DFT results

Crystal; System; Theory; Remark; Initial-state Zn 1s core-level binding energy shift relative to the Zn average in the defect-free film [eV]; Initial-state contribution to the Zn 1s binding energy shift, referenced to the same atom with no defect present [eV]
amorphous Ga-Zn-O with Ga:Zn = 1:2; "Zn atom (bonded to 4 O; 3.44 Å from the defect) at interstitial H (charge +1; as a hydroxyl; nearest metals Ga at 2.4 Å, Zn at 2.5 Å, Zn at 2.6 Å, Zn at 2.8 Å and Ga at 2.9 Å)"; r2SCAN meta-GGA; "not checked against measurements; a learned potential made the glass; includes a lasting rearrangement of the glass; without the cell's charged background, about 0.2 eV higher per unit of positive charge; with the core hole its sign may differ"; 0.10; -0.20
amorphous Ga-Zn oxide (Ga:Zn = 2:1); "Zn atom (bonded to 4 O; 3.91 Å from the defect) at an O vacancy holding one H (charge +1; as H on metal; the missing O was bonded to 2 Ga and 1 Zn; nearest metals Ga at 2.1 Å, Zn at 2.4 Å, Ga at 2.5 Å, Ga at 2.6 Å and Zn at 3.2 Å)"; r2SCAN meta-GGA; "not checked against measurements; a learned potential made the glass; without the cell's charged background, about 0.2 eV higher per unit of positive charge; with the core hole its sign may differ"; -0.01; 0.14
amorphous phase of In-Ga-Zn-O with 5:1:6 cation stoichiometry; "Zn atom (bonded to 4 O; 2.58 Å from the defect) at an O vacancy (charge +2; the missing O was bonded to 4 Zn; nearest metals Zn at 2.5 Å, Zn at 2.6 Å, Zn at 2.6 Å, Zn at 2.9 Å and Zn at 3.0 Å)"; r2SCAN meta-GGA; "not checked against measurements; a learned potential made the glass; without the cell's charged background, about 0.2 eV higher per unit of positive charge; with the core hole its sign may differ"; 0.26; 0.34
amorphous In-Zn-O with In:Zn = 1:5; "Zn atom (bonded to 4 O; 3.76 Å from the defect) at an O vacancy holding two H (charge 0; as two H on metals; the missing O was bonded to 2 In and 2 Zn; nearest metals Zn at 2.1 Å, Zn at 2.1 Å, In at 2.2 Å, In at 2.8 Å and Zn at 3.2 Å)"; r2SCAN meta-GGA; "not checked against measurements; a learned potential made the glass; with the core hole its sign may differ"; 0.14; -0.05